Computed values

Compound & Space group & Case & Method & Remark & Result \\
\hline
MgZn3Se4 & P-4m2 & - & SevenNet-l3i5 (machine-learned potential) & - & shear modulus (Hill average) 18.42 GPa; Young's modulus (Hill average) 49.49 GPa; elastic constant C11 83.11 GPa; elastic constant C12 27.74 GPa; elastic constant C13 45.57 GPa; elastic constant C33 70.77 GPa \\
Mn3HgS3Te & Pmm2 & - & r²SCAN & not the ground state & density 4.836 g/cm³; mean distance to the nearest neighbour 2.501 Å; lattice constant a 4.184 Å; lattice constant b 4.209 Å; lattice constant c 11.49 Å; mean distance from the Mn site to its 4 nearest neighbours 2.501 Å \\
Al7Y2Mg & P-4m2 & - & DFT-LDA & doubtful & density of states within about 0.2 eV of the Fermi level 0.405 states/eV per atom \\
AlInBaTe4 & P4/nbm & - & MACE-MPA-0 (machine-learned potential) & - & shear modulus (Hill average) 12.03 GPa; Young's modulus (Hill average) 29.60 GPa; elastic constant C11 28.15 GPa; elastic constant C12 10.01 GPa; elastic constant C13 10.10 GPa; elastic constant C33 54.42 GPa \\
PdCo5 & P-3m1 & - & LAK & - & density of states within about 0.2 eV of the Fermi level 0.701 states/eV per atom; spin polarisation near the Fermi level -64.03 %; largest spin moment on one atom 2.036 μB \\
InTi2Sb3 & P-4m2 & - & LAK & - & energy of formation -0.15 eV/atom \\
Sc2MgGeO6 & R-3 & in the MgY2GeO6 lattice & evGW@r2SCAN & - & theoretical smallest direct gap 7.311 eV \\
Ba3SrPt2I2 & Pm & - & PET-MAD-S 1.6 (machine-learned potential) & - & shear modulus (Hill average) 12.31 GPa; Young's modulus (Hill average) 32.34 GPa; highest zone-centre vibration of the computed cell 130.6 cm⁻¹; energy of mixing from Sr2PtI and Ba2PtI in the P21/m structure -7.326 meV/atom; Poisson's ratio (Hill average) 0.313; longitudinal speed of sound in a polycrystal 2.611 km/s \\
InLa3Ag2 & P4/mmm & in the Mg2La3In lattice & BEEF-vdW & doubtful: the average over energy may be far from the value at the Fermi level itself, and can even change the other way & density of states within about 0.2 eV of the Fermi level 1.251 states/eV per atom \\
GaSH & P-6m2 & - & GGA-PBEsol & - & volume 11.8 Å³/atom \\
Ag2RbCl3 & Immm & - & r²SCAN & - & mean electron mass 0.38 m_e \\
Cd2Au5Ag & I4/mmm & in the AgAu5In2 lattice & HSE & doubtful: it relaxed to a cell whose proportions differ from the given one's by over 8% & theoretical band gap 0.00 eV \\
TlMgRbF4 & I4mm & under biaxial strain of +2.4% in the (001) plane, other dimensions fixed & r²SCAN & - & mean distance to the nearest neighbour 2.255 Å; shortest distance from Tl to its first shell of neighbours 2.854 Å; longest distance from Tl to its first shell of neighbours 3.072 Å \\
AgYCaSrSe4 & P2/m & -0.8% equibiaxial strain in (001) & GGA-PBEsol & without LO-TO splitting & top optical phonon 234 cm-1 \\
NbBaB4 & Cmmm & - & PBEsol+DMFT & - & largest lasting moment of a d shell in the paramagnet 0.040 μB; largest instantaneous moment of a d shell 1.669 μB; mass enhancement of the quasiparticles 1.026 \\
Ni3CoFe & Cm & - & MEAM (force field) & - & volume 11.2 Å³/atom \\